* Cr³⁺:Cs2NaYF6 (p = 8 GPa): embedded-cluster CASCI(3,5) on r2SCAN orbitals E(²E_g) 1.953 eV, E_abs(⁴A_2 → ⁴T_2) 1.797 eV, emission energy 1.449 eV
* TlAsO2 in C2/c: DFT-HSE06 theoretical energy gap 2.53 eV
* BP, doped with 10^18 cm⁻³ Be, grown at 1100 °C with anion share 0.7: r2SCAN decimal logarithm of the hole number density per cubic centimetre 17.82, acceptor ionisation energy 0.0727 eV, μ − μ_sat -0.289 eV
* I2PtTeY3 in #160, wavelength: 633, thickness: 10: r2SCAN, for the best-conducting or the mean polarisation (remark: above a zero of ε1 at 1.97 eV that is too damped to count) energy ħω_pl of the lowest plasma resonance (highest-conductivity or mean polarisation) 15.40 eV
* hexagonal Gd2O3 in P-3m1: DFT-r2SCAN net spin moment 0.00 μB/atom
* AuRbS in #63: DFT-HSE06 theoretical energy gap 2.88 eV
* TiSiSe in P4/nmm: r2SCAN+rVV10 K 74 GPa, shear modulus G 57 GPa, Young's modulus of elasticity 135 GPa
* geikielite (MgO3Ti) in #148: DFT-r2SCAN crystallographic density D_x 3.91 g/cm^3, energy relative to competing phases -20 meV atom⁻¹, cohesive energy per atom 6.22 eV atom⁻¹ [measured: density = 3.85 g/cm³ (hexagonal, 298 K)]